DFT-r2SCAN run on tetragonal Ag₅Al₃ (space group #107), Li incorporated on the Ag sublattice (site 2 of 4), with 20% lithium finished: lattice parameter along the a axis = 4.067 Å, unit-cell parameter c = 15.73 Å, ⟨d_NN⟩ (dopant site, 12-fold coordination) = 2.809 Å, change in average atomic volume = -1.785 %
DFT-r2SCAN run on orthorhombic CaLa₃Se₄ (space group #65) finished: lattice parameter along the a axis = 8.602 Å, lattice parameter b = 12.13 Å, unit-cell parameter c = 4.279 Å
DFT-r2SCAN run on YNiP2 (space group I-4m2), Te substituting for P, 1 in 18 finished: lattice parameter along the a axis = 3.833 Å, unit-cell parameter c = 9.210 Å, ⟨d_NN⟩ (dopant site, 3-fold coordination) = 2.490 Å, change in average atomic volume = 2.105 %
DFT-r2SCAN run on cubic V₂MoFe (space group #225) finished: lattice parameter along the a axis = 5.903 Å
DFT-r2SCAN run on orthorhombic Zn₃In₂Ge₃N₈ (space group #35), O incorporated on the N sublattice (next to 1 In and 3 Zn), substituted fraction x = 1/16 finished: lattice parameter along the a axis = 6.552 Å, lattice parameter b = 6.580 Å, unit-cell parameter c = 9.390 Å, ⟨d_NN⟩ (dopant site, 4-fold coordination) = 2.054 Å, change in average atomic volume = 0.507 %
DFT-r2SCAN run on monoclinic V₆C₅ (space group #12) finished: lattice parameter along the a axis = 5.090 Å, lattice parameter b = 8.781 Å, unit-cell parameter c = 5.067 Å, calculated density = 5.695 g cm⁻³, average nearest-neighbor distance ⟨d_NN⟩ = 1.959 Å, angle β between the conventional lattice vectors a and c = 109.7 deg
DFT-r2SCAN run on Ag (space group Cmcm) (remark: doubtful: the k-mesh, or the interpolation on it, may be too coarse) finished: lattice parameter along the a axis = 2.883 Å, lattice parameter b = 5.038 Å, unit-cell parameter c = 9.529 Å, average nearest-neighbor distance ⟨d_NN⟩ = 2.883 Å
DFT-r2SCAN run on monoclinic BaSr₂Mg (space group #12) finished: lattice parameter along the a axis = 8.585 Å, lattice parameter b = 8.585 Å, unit-cell parameter c = 11.51 Å
DFT-r2SCAN run on hexagonal BaAgBi (space group #187), As incorporated on the Bi sublattice, with 25% arsenic finished: lattice parameter along the a axis = 4.845 Å, unit-cell parameter c = 4.788 Å, ⟨d_NN⟩ (dopant site, 3-fold coordination) = 2.621 Å, change in average atomic volume = -4.421 %
DFT-r2SCAN run on triclinic In₃Al₄P₂As₅ (space group #1), Se incorporated on the P sublattice (site 2 of 2), substituted fraction x = 1/4 finished: lattice parameter along the a axis = 4.121 Å, lattice parameter b = 9.193 Å, unit-cell parameter c = 10.10 Å, ⟨d_NN⟩ (dopant site, 4-fold coordination) = 2.670 Å, change in average atomic volume = 1.564 %
DFT-r2SCAN run on chalcopyrite CdSiAs2 (space group I-42d), Sn substituting for Cd, 1 in 8 finished: lattice parameter along the a axis = 5.990 Å, unit-cell parameter c = 10.84 Å, ⟨d_NN⟩ (dopant site, 4-fold coordination) = 2.766 Å, change in average atomic volume = 1.552 %
DFT-r2SCAN run on CdHg3ZnTe5 (space group R3m), Sb substituting for Te (site 4 of 5), 1 in 20 finished: lattice parameter along the a axis = 4.565 Å, unit-cell parameter c = 56.34 Å, ⟨d_NN⟩ (dopant site, 4-fold coordination) = 2.665 Å, change in average atomic volume = -0.449 %